{"compound": "Al dangling bond (backed by three N) with added NH2 near the interface of Si3N4 on the polar faces of Al0.25Ga0.75N", "system": "0.7 Å into the Al0.25Ga0.75N from interface 1, the metal face, (0001), of Al0.25Ga0.75N against Si3N4", "method": "HSE06", "remark": "one site in one model; shallow levels aren't counted; a lower structure may be missing; its depth differs with its charge", "stable charge from the valence band maximum to the conduction band minimum of Al0.25Ga0.75N [e]": 0.00}
{"compound": "wurtzite aluminium nitride", "space_group": "P6_3mc", "system": "point defect Au_{i}, charge +1, no free-carrier scattering, 1e20 defects/cm³", "method": "PBEsol (partly with r2SCAN force constants) + T-matrix and Boltzmann transport", "remark": "the same calculation in r2SCAN missed its lab check on dopants that give free carriers; the defect's scattering is probably a little low; rough, as an atom is too loosely held to be harmonic", "average phonon-defect scattering rate at 2 THz [ns⁻¹]": 33, "average phonon-defect scattering rate at 3 THz [ns⁻¹]": 150, "average phonon-defect scattering rate at 4 THz [ns⁻¹]": 140, "average phonon-defect scattering rate at 6 THz [ns⁻¹]": 150, "average phonon-defect scattering rate at 8 THz [ns⁻¹]": 170, "average phonon-defect scattering rate at 12 THz [ns⁻¹]": 200}